First-principles data

Compound	Case	Theory	Remark	Result
surface of amorphous InGaZnO4, initially clean, with HBr adsorbed at an areal density of 12.0 nm⁻²	1.16 nm² cell	r²SCAN+rVV10	a rebuilt layer, which a real surface needn't reach; one patch of a glass that a learned potential made	Bader charge before modification (mean), lifted surface In bonded to 3 added Br 1.84 e; post-modification mean Bader charge, lifted surface In bonded to 3 added Br 1.67 e; mean bond length before surface treatment for the retained back bonds to oxygen of a lifted surface indium atom binding 3 added Br 2.291 Å; avg. In–O backbond length, post-modification (intact bonds only, raised surface In with 3 added Br attached) 2.258 Å
surface formed by adsorbing 14.2 N per nm² on clean NiSi(010) (Miller indices in the Pnma cell whose shortest axis is b)	1.13 nm² cell	r²SCAN+rVV10	a rebuilt layer, which a real surface needn't reach; the starting surface has a lower form	mean QTAIM (Bader) atomic charge in the starting surface, surface Si subsequently bonded to 3 added N 0.37 e; average Bader charge on surface Si atoms with 3 added N, after surface modification 2.62 e; ⟨d(Si–Ni)⟩ of the intact back bonds before modification for surface Si bonded to 3 of the added N atoms 2.371 Å; average length of the unbroken Si–Ni back bonds after surface modification, for surface Si atoms with 3 added N attached 2.414 Å